Calculated properties

formula & functional & film's extinction coefficient k at 193 nm & film's refractive index n at 193 nm \\
\hline
schafarzikite-type MgSb$_{2}$O$_{4}$ & r2SCAN+rVV10 with the gap of HSE06, with independent particles & 1.11 & 1.95 \\